{"compound": "CoCu5", "space_group": "Cmmm", "method": "HSE06", "density of states N(E) averaged over approximately E_F ± 0.2 eV [states/eV per atom]": 0.246, "spin polarization P close to the Fermi level [%]": -8.58, "maximum spin magnetic moment on a single atom [μ_B]": 2.000}
{"compound": "LiFe2SiP", "space_group": "I4mm", "method": "PBEsol", "density of states N(E) averaged over approximately E_F ± 0.2 eV [states/eV per atom]": 0.561, "arithmetic mean of the Voigt and Reuss shear moduli [GPa]": 61.27, "E_Hill [GPa]": 160.7, "C11 [GPa]": 220.3, "C12 [GPa]": 93.85, "C13 [GPa]": 105.1}
{"compound": "YPtAuAg", "space_group": "I-4m2", "system": "+1% uniaxial strain along [001]", "method": "HSE06", "density of states N(E) averaged over approximately E_F ± 0.2 eV [states/eV per atom]": 0.297, "average v_F [10⁵ m/s]": 6.999, "E_strain [meV per atom]": 0.783, "uniaxial stress (+ tensile, − compressive) [GPa]": 1.336}
{"compound": "Ga4AlN2As3", "space_group": "R3m", "system": "-0.5% biaxial strain in the (0001) plane", "method": "optB86b-vdW", "density of states N(E) averaged over approximately E_F ± 0.2 eV [states/eV per atom]": 0.112}
{"compound": "PbGe2Si2", "space_group": "R3m", "method": "r²SCAN+rVV10", "density of states N(E) averaged over approximately E_F ± 0.2 eV [states/eV per atom]": 0.053}
{"compound": "B4N2PAs", "space_group": "R3m", "system": "-0.5% uniaxial strain along [0001]", "method": "PBEsol", "density of states N(E) averaged over approximately E_F ± 0.2 eV [states/eV per atom]": 0.043, "E_strain [meV per atom]": 0.350, "uniaxial stress (+ tensile, − compressive) [GPa]": -2.653}
{"compound": "HfZrS2Te2", "space_group": "Cm", "method": "v2-sregTM", "density of states N(E) averaged over approximately E_F ± 0.2 eV [states/eV per atom]": 0.090}
{"compound": "CaLa3", "space_group": "P-6m2", "method": "AM05", "density of states N(E) averaged over approximately E_F ± 0.2 eV [states/eV per atom]": 1.675}
{"compound": "TiFeNiAl", "space_group": "F-43m", "method": "HSEsol", "remark": "doubtful", "density of states N(E) averaged over approximately E_F ± 0.2 eV [states/eV per atom]": 0.206, "spin polarization P close to the Fermi level [%]": 95.84, "maximum spin magnetic moment on a single atom [μ_B]": 1.583}
{"compound": "VW", "space_group": "Fd-3m", "system": "-0.75% biaxial strain in the (111) plane", "method": "LDA (VWN)", "density of states N(E) averaged over approximately E_F ± 0.2 eV [states/eV per atom]": 0.872, "average v_F [10⁵ m/s]": 5.255}
{"compound": "ScTiN", "space_group": "P-6m2", "system": "on the lattice of ScZrN", "method": "r2SCAN", "remark": "doubtful: the average over energy may be far from the value at the Fermi level itself, and can even change the other way", "density of states N(E) averaged over approximately E_F ± 0.2 eV [states/eV per atom]": 0.554}
{"compound": "MgAu2Al", "space_group": "Cm", "method": "vdW-DF3-opt1", "density of states N(E) averaged over approximately E_F ± 0.2 eV [states/eV per atom]": 0.232, "average v_F [10⁵ m/s]": 10.43}
{"compound": "YAuNiGe2", "space_group": "I-4m2", "method": "HSE03", "density of states N(E) averaged over approximately E_F ± 0.2 eV [states/eV per atom]": 0.315}
{"compound": "Ir2RhAl3", "space_group": "Cmmm", "system": "-2% biaxial strain in the (001) plane", "method": "LDA", "remark": "doubtful: the average over energy may be far from the value at the Fermi level itself, and can even change the other way", "density of states N(E) averaged over approximately E_F ± 0.2 eV [states/eV per atom]": 0.291}
{"compound": "MnCo4Ga3", "space_group": "R-3m", "system": "-1.2% biaxial strain in the (0001) plane", "method": "HSE06", "remark": "doubtful: the run may have ended in a false, metastable or unconverged electronic or spin state", "density of states N(E) averaged over approximately E_F ± 0.2 eV [states/eV per atom]": 0.397, "spin polarization P close to the Fermi level [%]": -43.36, "maximum spin magnetic moment on a single atom [μ_B]": 3.950, "E_strain [meV per atom]": 3.193, "direction-averaged in-plane stress σ_ip (positive for tension) [GPa]": -2.997}
{"compound": "Pt2AgAu", "space_group": "P2/m", "method": "MS-PBEl", "density of states N(E) averaged over approximately E_F ± 0.2 eV [states/eV per atom]": 0.496, "average v_F [10⁵ m/s]": 6.230}
{"compound": "Ti2TaNb3", "space_group": "P3m1", "method": "optB88-vdW", "density of states N(E) averaged over approximately E_F ± 0.2 eV [states/eV per atom]": 1.474}
{"compound": "YScPtPd", "space_group": "F-43m", "method": "vdW-DF2", "density of states N(E) averaged over approximately E_F ± 0.2 eV [states/eV per atom]": 0.701, "average v_F [10⁵ m/s]": 5.388}
{"compound": "LaNiGe", "space_group": "I41md", "method": "revTPSS", "density of states N(E) averaged over approximately E_F ± 0.2 eV [states/eV per atom]": 0.749}
{"compound": "Mo4Al3", "space_group": "P6/mmm", "method": "LDA", "density of states N(E) averaged over approximately E_F ± 0.2 eV [states/eV per atom]": 0.538}
{"compound": "SrGa2Bi", "space_group": "P4/mmm", "system": "on the lattice of SrSn2Bi", "method": "HSE06", "density of states N(E) averaged over approximately E_F ± 0.2 eV [states/eV per atom]": 0.326}
{"compound": "La4NiAl3", "space_group": "Pmm2", "system": "on the lattice of La4NiGa3", "method": "HSE06", "density of states N(E) averaged over approximately E_F ± 0.2 eV [states/eV per atom]": 0.731}
{"compound": "TaMn", "space_group": "Pm-3m", "method": "r2SCAN", "density of states N(E) averaged over approximately E_F ± 0.2 eV [states/eV per atom]": 0.220, "average v_F [10⁵ m/s]": 7.165, "arithmetic mean of the Voigt and Reuss shear moduli [GPa]": 128.3, "E_Hill [GPa]": 329.3, "C11 [GPa]": 503.3, "C12 [GPa]": 128.4}
{"compound": "Sn5Ge4Si", "space_group": "R3m", "method": "rSCAN", "density of states N(E) averaged over approximately E_F ± 0.2 eV [states/eV per atom]": 0.104}